crystal & space group & system & theory & remark & result \\
\hline
NaAlI4 & I-4 & (100) surface, 14.3 Å film & LDA & doubtful: it includes the strain energy of another functional's geometry & surface energy 0.05 J/m² \\
trigonal MgCdZn4O6 & P3 & gallium at the zinc position (Ga(Zn)) (site 1 of 2), 1 out of 12 & r2SCAN+SOC & doubtful: it includes the strain energy of another functional's geometry & substitution energy -0.31 eV \\